DFT results

Crystal, Space group, System, Method, Remark, Result, measured
La2 O7 Ti2, P2₁, r2SCAN-optimized structure, r2SCAN with its own U and V, -, calculated energy gap 4.52 eV, band gap = 3.8 eV (monoclinic perovskite)
monoclinic CuMnO₂, -, -, revPBE+D3, in its own antiferromagnetic order, magnetic moment 0.00 μB per atom, -
cubic Laves phase ZrCr₂, -, -, rev-vdW-DF2, -, shear modulus (isotropic average) 52.8 GPa; effective isotropic Young modulus Y 145 GPa; Poisson coefficient ν in the isotropic approximation 0.371; C11 252 GPa; C12 154 GPa; C13 154 GPa, -
spinel MnV₂O₄, -, -, r2SCAN+rVV10, -, calculated E_g^dir 0.52 eV, -